- Pt$_2$Pd$_2$Ni$_5$ in C2/m, monoclinic, (100) face, 15.6 Å slab: DFT (PBEsol) surface formation energy 2.35 J m-2
- Ta$_4$Mo$_2$C$_5$ in C2, monoclinic: r2SCAN meta-GGA average volume per atom 11.8 A^3/atom
- Fr$_2$AsOF$_5$ in I4mm, tetragonal, (100) face, 12.7 Å slab: DFT-LDA (remark: doubtful: it includes the strain energy of another functional's geometry) surface formation energy 0.16 J m-2
- TiNb$_3$C$_3$ in R3m, rhombohedral, neutral C vacancy defect (site 2 of 3), 28-atom host supercell, chemical potentials taken from the elemental phases: PET-OMat-S (machine-learned potential) ΔE$_f$ 1.75 eV